| Crystal | Space group | System | Functional | Remark | Result |
|---|---|---|---|---|---|
| third transition state for cleavage of the Si–Ge bond in the SiGe cluster model Si(GeH<sub>3</sub>)(SiH<sub>3</sub>)(OH)-GeH<sub>3</sub> by OH⁻ in aqueous solution | - | 3 further explicit waters, etchant at 1 mol/L, associative path; at this point: H transfer | B3LYP-D4/C-PCM | - | silicon–germanium separation along the bond to the leaving group 4.106 Å; magnitude of the imaginary vibrational frequency 1411 1/cm |
| HfO2 | Pca21 | Lu on Hf's site, charge 0, spin 1/2, about C1 symmetry, nucleus: Hf with 7 O at 2.05 to 2.20 Å, 3.17 Å from the atom with the most spin | DD-PBE0 on HSE06 geometries | a lower, rearranged state exists; the defect's images may have set the spin's place; the electron may be partly the host's own | Voronoi atomic spin population ρ -0.006 electrons |
| TaF4 adsorbed on Si-terminated TaSi2(10-12) precovered with 15.7 Si per nm² | - | 1.53 nm² cell | r2SCAN+rVV10//rev-vdW-DF2 | the same calculation in rev-vdW-DF2 missed its lab check on clean surfaces; the surface itself rearranges; the layer rearranges into a lower form than its reference; the layer is metastable | E<sub>ad</sub> (negative = bound) -1.90 eV |
| (2×2) phase of fcc-site O on Ir(111) at 1/4 ML coverage | - | Cl atom (bonded to Si) of intact adsorbed SiCl2, surface coverage 0.98 nm⁻² | PBEsol ΔSCF on r2SCAN+rVV10 geometries | not checked against measurements; a bond of the surface opens | BE(Cl 2p3/2) + Φ(adsorbate-free surface) − BE(Cl 2p3/2, Cl bonded to Si in SiCl<sub>2</sub> gas) -1.61 eV |
| hydroxylated MgO(111), with 13.1 bridging OH per nm² | - | C atom (in C5H7O2, which has no bond to the surface; bonded to O and 2 C; one of 2 alike) of reacted acetylacetone (enol) (split into C5H7O2 (with no bond to the surface) and H (on O)), coverage 1.09 per nm² | r2SCAN ΔSCF on r2SCAN+rVV10 geometries | other products may be lower; less sure, as electrons probably drifted into a level that the hole pulls down | C 1s BE (vs. E<sub>vac</sub> of the adsorbate-free surface, one-point calibration to experiment) 290.18 eV |
| Ti<sub>2</sub>N | P4<sub>2</sub>/mnm | P<sub>i</sub> migration, P on the N site with that atom kicked out in the ground state, at the highest saddle point for 3D diffusion, where P has 6 Ti and 1 N neighbors and host N is off-lattice | r²SCAN | - | P vibrational energy ħω (lowest of three modes, frozen host lattice) 38 meV; energy quantum of the second-highest of the three localised phosphorus vibrations with the host held fixed 47 meV; highest P vibrational frequency ħω in the rigid-lattice approximation 71 meV |
| PtAl<sub>2</sub> | Fm-3m | Li diffusing by the vacancy mechanism, replacing aluminum, with an aluminum-site vacancy as its partner | RPBE on r2SCAN geometries | not checked against measurements | solute–vacancy binding energy (positive = attractive) 0.01 eV |
| SiO2 on Si0.5Ge0.5(001) strained to Si | - | O atom (bonded to 2 Si at 1.64 to 1.66 Å with an angle of 161°; 2.6 Å from the defect's centre; 2.9 Å into the amorphous SiO2 from the interface) at an O vacancy (charge 0; 2.2 Å into the amorphous SiO2 from the interface) in a stack | r2SCAN ΔSCF on HSE06 geometries | atoms' shifts narrowly missed their lab check; one small model of the interface; the alloy is an ordered stand-in | O 1s binding energy shift with respect to the same atom without the defect -0.32 eV |
| excess boron atom in a-WSi<sub>2</sub> | - | avg. across cells | r2SCAN on a learned potential's geometries | a learned potential made the glass | mean jump length along the easiest percolating path 1.3 Å |
| dissociative electron capture by gaseous PH<sub>2</sub>(NiPr<sub>2</sub>) to give PH(NiPr<sub>2</sub>) + H⁻ | - | - | PBE0-D3(BJ)//ωB97X-D3(BJ) | not checked against measurements | thermochemical onset at 0 K 2.36 eV |
| Ru_Al substitution at the (112)[1-10] STGB in θ-CuAl<sub>2</sub> | - | solute concentration per unit boundary area: 1.21 nm⁻² | r²SCAN | may include another fault beside the boundary; a lower structure may exist; a lower, rearranged form isn't counted | nearest-neighbor Ru-Al distance (shortest) 2.53 Å; nearest-neighbor Ru-Cu distance (shortest) 2.62 Å; increase in normal expansion over the pure, solute-free grain boundary -0.07 Å |
| rutile TiO<sub>2</sub> | P4<sub>2</sub>/mnm | Tc incorporated on the Ti sublattice, μ<sub>tot</sub>(q = +1) = 2 μB, μ<sub>tot</sub>(q = 0) = 3 μB | DD-r2SCAN | depends on the cell's size; from an extrapolated curve; such barriers missed their lab check, and real ones can be far lower | classical electron-capture energy barrier from the crossing of the configuration-coordinate curves, initial charge +1 0.34 eV |
| Mg dopant on the Ti sublattice at the (100)-plane 180° domain wall in tetragonal BaTiO<sub>3</sub> | - | a, b lattice-matched to SrTiO<sub>3</sub>, defect charge -2 e, position (0.5, 0.5, 0.5) in fractions of the non-polar parent unit cell, 1 defect/65 Å² of domain wall, wall constrained to stay flat while moving | PBEsol on r2SCAN+rVV10 geometries | not checked against measurements; the defect partly reverses its neighbours; uncorrected for its images' field, which can attract the wall | barrier to the wall stepping through the defect in the more favorable direction 0.129 eV; energy barrier for the DW to step through the point defect, hard direction of motion 0.129 eV; largest overall uphill energy for the domain wall to get past the defect, easier of the two directions 0.369 eV; largest overall uphill energy for the domain wall to get past the defect, harder of the two directions 0.369 eV |
| orthorhombic (Pca2_1) Hf<sub>0.5</sub>Zr<sub>0.5</sub>O<sub>2</sub>(001) ferroelectric capacitor with Pd(110) electrodes at zero bias | - | 8 cation planes thick, ordered alloy, fcc Pd strained to fit the film, abrupt single-domain model, polarization counted from cubic fluorite, polarized from bottom to top, with one O moved from the film's outermost layer into the electrode at the bottom interface, one per 79 Å², neutral cell | PBEsol with a finer k-mesh on r2SCAN+rVV10 geometries | the same calculation in r2SCAN+rVV10 missed its lab check; an electrode reconstructed; the defect may be spread over several sites; includes a slide or shear of the stack | energy with that O displaced into the electrode, relative to leaving it in place 2.52 eV |
| single antimony adatom on the silicon (100)-(2×1) surface with one hydrogen atom bonded to every dimer atom | - | - | r2SCAN+rVV10 | - | nearest-neighbor Si distance at the lowest-energy site 2.57 Å; height above the topmost atom of the clean surface at the most stable adsorption site 0.48 Å; Bader charge at the most stable site -0.06 e; size of the adatom's Hirshfeld spin moment at its lowest-energy binding site 0.75 μ_B |
| aqueous [TeO(C2H3O2)2(OH)3]⁻ | - | octahedral, singlet, ligand bound by 2 carboxyl O; ligand, in any protonation state: acetate | B3LYP-D4/C-PCM with no outer waters | - | largest harmonic wavenumber 3734 1/cm |
| ZnInGaO<sub>4</sub> | R3m | Y incorporated on the Zn sublattice, ordered model, q = +1, n<sub>def</sub> = 1×10²⁰ cm⁻³, without phonon-carrier scattering | PBEsol (partly with r2SCAN force constants) + T-matrix and Boltzmann transport | the same calculation in r2SCAN missed its lab check on dopants that give free carriers; the defect's scattering is probably a little low; the real, disordered material conducts heat much less well | average inverse relaxation time for phonon-defect scattering at 0.5 THz (force-constant change ΔK only) 0.053 ns⁻¹; average inverse relaxation time for phonon-defect scattering at 1 THz (force-constant change ΔK only) 0.87 ns⁻¹; average inverse relaxation time for phonon-defect scattering at 1.5 THz (force-constant change ΔK only) 6.8 ns⁻¹ |
| a bilayer of H-MoSeTe (Se-Mo-Te from the bottom) on H-MoSeTe (Te-Mo-Se from the bottom) sliding from AbA BcB to AbA CaC stacking | - | sites lettered from the bottom, anions in capitals | HSE06-D3(BJ) on r2SCAN+rVV10 geometries | not checked against measurements | change in the electrostatic potential step (top vacuum minus bottom vacuum) 131.1 mV; switchable 2D polarisation (half the magnitude of the change in vertical dipole per unit area) 0.581 pC/m |
| amorphous In-Ga mixed oxide with a molar In-to-Ga ratio of 1:2 | - | O atom (bonded to 2 In and 1 Ga; 2.75 Å from the defect) at an O vacancy holding one H (charge +1; as H on metal; the missing O was bonded to 2 In and 1 Ga; nearest metals Ga at 1.7 Å, In at 2.1 Å, In at 2.3 Å, Ga at 3.4 Å and Ga at 3.5 Å) | HSE06 on r2SCAN geometries | such values missed their lab check; a learned potential made the glass | ¹⁷O quadrupolar coupling constant C_Q 6.16 MHz |
| gas-phase dissociation MgCl(OSiMe3) → MgCl + OSiMe3 | - | - | CCSD(T)//ωB97X-D3(BJ) | not checked against measurements | ΔE<sub>diss</sub>(0 K) 5.11 eV |
| HfSiO4 | I41/amd | P on Si's site next to Ti on Hf's site, charge +1, atom: P with 4 O at 1.53 to 1.55 Å, part of the defect | r2SCAN ΔSCF | such values missed their lab check, which had only other elements | P 2p XPS chemical shift vs. P on the Si site (q = +1) -0.21 eV; initial-state component of the P 2p XPS chemical shift, referenced to phosphorus substituting for silicon in the +1 charge state -0.17 eV; P 2p XPS shift due to final-state effects (referenced to phosphorus substituting for silicon in the +1 charge state) -0.04 eV |
| non-crystalline In–Ga–Zn oxide with [In]:[Ga]:[Zn] = 1:3:6 | - | O atom (bonded to 2 Ga and 1 Zn; 3.53 Å from the defect) at interstitial H (charge -1; as H on metal; nearest metals Zn at 1.7 Å, Ga at 1.9 Å, Ga at 2.8 Å, In at 2.8 Å and Zn at 2.9 Å) | HSE06 on r2SCAN geometries | such values missed their lab check; a learned potential made the glass; usually not the lowest form at this charge | ¹⁷O quadrupolar coupling constant C_Q 5.41 MHz |
| a-Al<sub>2</sub>SiO<sub>5</sub> | - | reaction Si-O + HCl → Si-Cl + H-O of one molecule with one Si-O bond, averaged over 2 representative bonds | r2SCAN on r2SCAN+rVV10 geometries | barely checked against measurements; a learned potential made the glass; probably about 0.2 eV too low, to judge by coupled cluster on molecules; the search is unsure in glasses with a metal; many such bonds gave no path; the molecule may have easier ways to react; at some sites it includes a lasting rearrangement of the glass | reaction barrier measured from the free molecule and the empty glass 2.42 eV |
| the reaction MoH2(EtCp)2* → MoH2(cyclo[C(CHCH3)CHCHCHCH])(EtCp)* + H* on Mo(110) precovered with 9.1 H per nm² | - | 1.75 nm² cell | harmonic transition-state theory on optB88-vdW//rev-vdW-DF2 | the same calculation in rev-vdW-DF2 missed its lab check on clean surfaces' barriers; an adsorbate's ring lies on the surface, and has nearly left its metal; may be too fast, as any rise to the separated fragments isn't counted | log10 of the forward rate constant in s⁻¹ at 200 °C 6.3; log10 of the forward rate constant in s⁻¹ at 300 °C 7.4; log10 of the forward rate constant in s⁻¹ at 400 °C 8.2 |